Calculated properties

compound & symmetry & functional & computed bandgap [eV] \\
\hline
KLaHf$_{2}$O$_{6}$ & P4/mmm & DFT-LDA & 3.37 \\